Computed values

cubic Ir3In3As4 (space group Im-3m); r2SCAN+rVV10; compression modulus 144 GPa
CsScO2 (space group P63/mmc); r2SCAN+rVV10; compression modulus 107 GPa
hexagonal CoRuP2 (space group P63/mmc); r²SCAN; compression modulus 217 GPa
La4Pt6O19 (space group P-3m1); r²SCAN; compression modulus 132 GPa
RuSb2 (space group Pa-3); r²SCAN; compression modulus 117 GPa
orthorhombic KEuF4 (space group Pnma); r²SCAN; compression modulus 68 GPa
Tl2YSb4O12Cl (space group Cm); r2SCAN+rVV10; compression modulus 147 GPa
tetragonal Zr2GeIrTe2 (space group P-4m2); GGA-PBEsol; compression modulus 110 GPa
Ta21O25 (space group Cmmm); r²SCAN; compression modulus 139 GPa
Mn5FeGe3 (space group P63/mcm); r²SCAN; compression modulus 93 GPa
Sr8Ca8Y7Ru8O45(BO3) (space group P1); r²SCAN; compression modulus 136 GPa
RhPdIn2 (space group Fm-3m); r²SCAN; compression modulus 152 GPa
cubic KWO3 (space group Pm-3m); r²SCAN; compression modulus 226 GPa
monoclinic Tl2HfO3 (space group P21/m); r²SCAN; compression modulus 31 GPa
triclinic Na2LiAl13Te20 (space group P1); r²SCAN; compression modulus 19 GPa
trigonal LiGaO2 (space group P-3m1); r2SCAN+rVV10; compression modulus 134 GPa
trigonal Li2HoYTe4 (space group P-3m1); r2SCAN+rVV10; compression modulus 36 GPa
monoclinic Ca2Mn2N3 (space group C2/m); r²SCAN; compression modulus 108 GPa
hexagonal LaV3O9 (space group P63/m); r²SCAN; compression modulus 22 GPa
monoclinic ErSiBO5 (space group P21/c); r²SCAN; compression modulus 164 GPa
CoNiBeSi (space group P4mm); r²SCAN; compression modulus 215 GPa
MnCo5Pt4 (space group C2); r²SCAN; compression modulus 210 GPa
orthorhombic Ni2RuMoRe2O11F (space group Amm2); r²SCAN; compression modulus 205 GPa
hexagonal NbPd3 (space group P63/mmc); r²SCAN; compression modulus 214 GPa